Calculations on Nb20Al4Sn12O [P-62m] (no spin) with DFT-r2SCAN yield a ΔEf of -0.27 eV atom⁻¹.